Q: What does HISS give for V_O near the a-HfO$_2$/1L-WSe$_2$ interface (a-HfO$_2$, distance to interface 1: 2.5 Å, site coordination: 3 Hf, E$_F$ = E$_{VBM}$(ML WSe$_2$), reference: O$_2$ molecule) (remark: one site in one model; the defect moves or rebonds away from this site; a lower structure may be missing; not checked against measurements)?
A: The defect formation energy E$_f$ for q = +2 is 2.58 eV.

Task: estimate the LAK on r²SCAN geometries result for ZnS in the cubic F-43m structure with 1.56% of the Zn atoms replaced by Al (4.0×10²⁰ cm⁻³) (periodically repeated neutral dopants, lattice constants fixed at the undoped r2SCAN values, no SOC) (remark: the same calculation in HSE06 missed its lab check).
Answer: height of the Fermi level above the valence band top 3.855 eV, increase in the optical absorption threshold energy 0.726 eV, optical m* for n-type carriers 0.377 m_0 and unscreened plasma frequency 1.21 eV

Q: What does rev-vdW-DF2 give for Al(CH$_2$CHCH$_2$)Cl$_2$(a) → Al(CH$_2$CHCH$_2$)Cl(a) + Cl(a) on the Al-terminated (100) face of NiAl (remark: this method puts whole depositions too far uphill)?
A: The reaction energy E$_{rxn}$, non-interacting separate adsorbates is -0.16 eV.

Task: estimate the r²SCAN+rVV10 result for the reaction Si-H* + TaCl5 → Si-Cl* + TaHCl4 (ligand's swap with surface hydrogen) on Si(100)-(2×1), with one H on each dimer atom (1.18 nm² cell).
Answer: ΔZPE‡ relative to the adsorbed pre-reaction complex -0.02 eV, change in zero-point energy from the separated reactants to the transition state -0.01 eV, zero-point energy correction to the adsorption energy before reaction 0.01 eV and zero-point energy correction to the reaction energy (separated reactants to separated products) 0.00 eV

Q: What does harmonic transition-state theory on r²SCAN+rVV10//rev-vdW-DF2 give for the reaction Cu(Me-amd)* → Cu* + Me-amd* on Al/Cu-terminated θ-CuAl2(101) (Me-amd: N,N'-dimethylacetamidinate) (remark: the same calculation in rev-vdW-DF2 missed its lab check on barriers)?
A: The lg(k$_{fwd}$/s⁻¹) at 200 °C is 6.6, the lg(k$_{fwd}$/s⁻¹) at 300 °C is 7.6, the lg(k$_{fwd}$/s⁻¹) at 400 °C is 8.3, the log10 of the reverse rate coefficient in s⁻¹ per surface site at 300 °C, for unit coverages of the reacting species is 10.4 and the log10 of the fraction of gas-phase collisions with the surface that lead to reaction at 300 °C is 0.0.

Task: estimate the r²SCAN+rVV10 result for the reaction O-GaEt2* + H2O2 → O-GaEt(OEt)* + H2O (oxidant's insertion; following O-H* + GaEt3 → O-GaEt2* + C2H6; the grafted Ga is bonded to one O and one OH of the surface) on α-cristobalite SiO$_2$(101) surface with 4.9 single silanol groups/nm² (simulation box cross-sectional area: 1.63 nm2).
Answer: computed thin-slab band gap including surface states before the reaction 4.67 eV and computed electronic gap of the thin slab model with its surface states following the reaction and release of any volatile product 5.27 eV

Task: estimate the r2SCAN result for Y/Mo co-substituted Pca2₁ HfO$_2$ (Y on 12.5% of cation sites, Mo on 6.25% of cation sites) (stress-free, single Hf$_{26}$Y$_4$Mo$_2$O$_{64}$ special quasirandom structure, collective polarization reversal through the nonpolar tetragonal intermediate) (remark: not checked against measurements; probably an upper bound).
Answer: ΔE$_{sw}$ (switching barrier) 32.2 meV per formula unit

Task: estimate the LAK on r²SCAN geometries result for an O atom (bonded to 3 Ga; 2.28 Å from the defect) at an O vacancy holding two H (charge 0; as two H on metals; the missing O was bonded to 3 Ga; nearest metals Ga at 1.9 Å, Ga at 2.3 Å, Ga at 2.7 Å, Ga at 3.0 Å and Ga at 3.3 Å) in amorphous In-Ga oxide (In:Ga = 1:2) (remark: such values missed their lab check; a learned potential made the glass; includes a lasting rearrangement of the glass).
Answer: electric quadrupole coupling constant C_Q of the O-17 nucleus 5.33 MHz

Q: What does r2SCAN give for the C-Ti pair ($\mathrm{C_{Si}}$–$\mathrm{Ti_{Si}}$) in β-silicon nitride (overall spin moment 1 μB when the defect charge is -1, 0 μB when it is -2, metastable arrangement when it is -1) (remark: the spin is unsure; this method missed its lab check)?
A: The transition level ε(−/2−) measured from the VBM is 2.80 eV and the transition level ε(−/2−) measured down from the CBM is 2.18 eV.

Q: What does r²SCAN+rVV10 with HSE06 band edges give for Au at an interstitial site ($\mathrm{Au_{i}}$) in ordered In$_{0.75}$Al$_{0.25}$As (P-43m) (atomically ordered alloy) (remark: a lower state may be missing)?
A: The maximum stable charge state is 1 e and the minimum stable charge state is 0.00 e.

Task: estimate the harmonic transition-state theory on RPBE//rev-vdW-DF2 result for Si$_3$H$_8$* dissociation to SiH$_3$SiHSiH$_3$* + H* on the Ni/Si termination of NiSi(111), Cp-precovered at 1.9 nm⁻² (slab area 1.54 × 10⁻¹⁴ cm² per cell) (remark: the saddle has no imaginary mode on a rigid slab; getting through the layer probably has a higher barrier).
Answer: log10 of the reverse rate coefficient in s⁻¹ per surface site at 300 °C, for unit coverages of the reacting species -1.5 and log₁₀ of the reaction probability per gas-surface collision at 300 °C, without blocking by the layer -10.2

Task: estimate the binary-encounter-Bethe (BEB) theory on G0W0 levels//ωB97X-D3(BJ) result for gaseous GeOI (name: iodooxogermanium) (remark: not checked against measurements).
Answer: electron energy E$_{max}$ at peak ionization cross section 64 eV